First-principles data

According to r²SCAN+rVV10, neutral V_S (next to 3 Cr) in MoCrS4 (P-6m2, #187) (24-atom host supercell) (remark: doubtful: the cell isn't fully relaxed) has a net spin magnetization integrated over the cell of 8 μ_B and a maximum spin magnetic moment on a single atom of 2.023 μ_B.